Simulation summary

r2SCAN meta-GGA run on low-density non-crystalline InGaZnO4 (mass density 5.53 g/cm³), Zn atom (bonded to 4 O; 2.37 Å from the defect) at an O vacancy holding one H (charge -1; as H on metal; the missing O was bonded to 1 Ga and 2 Zn; nearest metals Ga at 1.6 Å, Zn at 2.4 Å, Zn at 2.8 Å, Zn at 3.3 Å and Ga at 3.3 Å) (remark: such values missed their lab check; a learned potential made the glass; metals trap two of the electrons, and in HSE06 such forms are almost never as stable as charge +1) finished: ⁶⁷Zn quadrupolar coupling constant C_Q = 33.1 MHz, asymmetry ηQ of the quadrupole coupling tensor = 0.37
HSE06 on r²SCAN geometries run on amorphous indium zinc oxide with an atomic In:Zn ratio of 1:3, Zn atom (bonded to 5 O; 2.44 Å from the defect) at interstitial H (charge +1; as a hydroxyl; nearest metals Zn at 2.4 Å, Zn at 2.4 Å, Zn at 2.4 Å, In at 2.5 Å and In at 2.7 Å) (remark: such values missed their lab check; a learned potential made the glass) finished: ⁶⁷Zn quadrupolar coupling constant C_Q = 11.9 MHz
r²SCAN with semicore states run on amorphous oxide with a metal composition of In:Ga:Zn = 2:1:2, Zn atom (bonded to 5 O at 1.95 to 2.31 Å), defect-free quenched configuration #2 (remark: such values missed their lab check; a learned potential made the glass) finished: ⁶⁷Zn quadrupolar coupling constant C_Q = -21.1 MHz
LAK on r²SCAN geometries run on amorphous oxide with a metal composition of In:Ga:Zn = 1:3:6, Zn atom (bonded to 4 O; 3.46 Å from the defect) at an O vacancy holding two H (charge +2; as one H on metal and a hydroxyl; the missing O was bonded to 1 Ga and 3 Zn; nearest metals Ga at 1.7 Å, Zn at 2.0 Å, Zn at 2.1 Å, Zn at 2.4 Å and Ga at 3.3 Å) (remark: such values missed their lab check; a learned potential made the glass; includes a lasting rearrangement of the glass) finished: ⁶⁷Zn quadrupolar coupling constant C_Q = 18.6 MHz
LAK on r²SCAN geometries run on amorphous oxide with a metal composition of In:Ga:Zn = 1:1:4, Zn atom (bonded to 4 O at 1.93 to 2.25 Å), defect-free quenched configuration #2 (remark: such values missed their lab check; a learned potential made the glass) finished: ⁶⁷Zn quadrupolar coupling constant C_Q = 28.1 MHz
HSE06 on r²SCAN geometries run on amorphous oxide with a metal composition of In:Ga:Zn = 3:1:2, Zn atom (bonded to 4 O at 1.90 to 1.99 Å), defect-free quenched configuration #6 (remark: such values missed their lab check; a learned potential made the glass; the sign means little, as η is near 1) finished: ⁶⁷Zn quadrupolar coupling constant C_Q = -16.1 MHz
HSE06 on r²SCAN geometries run on amorphous oxide with a metal composition of In:Ga:Zn = 2:1:3, Zn atom (neighbours O at 1.88, 1.91, 1.94 and 2.12 Å; nearest metal Ga at 2.88 Å; 2.39 Å from the defect) at interstitial H (charge +1; as a hydroxyl; nearest metals Zn at 2.4 Å, Zn at 2.4 Å, In at 2.7 Å, In at 2.8 Å and In at 2.8 Å) (remark: such values missed their lab check; a learned potential made the glass) finished: ⁶⁷Zn quadrupolar coupling constant C_Q = -25.1 MHz, asymmetry ηQ of the quadrupole coupling tensor = 0.84
HSE06 on r²SCAN geometries run on amorphous oxide with a metal composition of In:Ga:Zn = 2:1:1, Zn atom (bonded to 4 O; 2.95 Å from the defect) at interstitial H (charge +1; as a hydroxyl; nearest metals Ga at 2.4 Å, In at 2.7 Å, In at 2.8 Å, Ga at 2.9 Å and Zn at 3.0 Å) (remark: such values missed their lab check; a learned potential made the glass) finished: ⁶⁷Zn quadrupolar coupling constant C_Q = -26.2 MHz
HSE06 on r²SCAN geometries run on amorphous In-Ga-Zn oxide (In:Ga:Zn = 5:1:6), Zn atom (bonded to 4 O; 3.37 Å from the defect) at interstitial H (charge -1; as a hydroxyl; nearest metals Zn at 2.4 Å, In at 2.6 Å, In at 2.8 Å, In at 2.9 Å and In at 3.1 Å) (remark: such values missed their lab check; a learned potential made the glass; metals trap two of the electrons, and in HSE06 such forms are almost never as stable as charge +1; includes a lasting rearrangement of the glass) finished: ⁶⁷Zn quadrupolar coupling constant C_Q = 22.1 MHz
HSE06 on r²SCAN geometries run on amorphous oxide with a metal composition of In:Ga:Zn = 4:2:3, Zn atom (bonded to 5 O; 2.53 Å from the defect) at interstitial H (charge -1; as a hydroxyl; nearest metals In at 2.3 Å, In at 2.5 Å, Zn at 2.5 Å, In at 2.6 Å and In at 2.8 Å) (remark: such values missed their lab check; a learned potential made the glass; metals trap two of the electrons, and in HSE06 such forms are almost never as stable as charge +1) finished: ⁶⁷Zn quadrupolar coupling constant C_Q = -14.5 MHz
LAK on r²SCAN geometries run on amorphous oxide with a metal composition of In:Ga:Zn = 5:1:3, Zn atom (bonded to 5 O at 2.04 to 2.23 Å), defect-free quenched configuration #2 (remark: such values missed their lab check; a learned potential made the glass; the sign means little, as η is near 1) finished: ⁶⁷Zn quadrupolar coupling constant C_Q = -12.9 MHz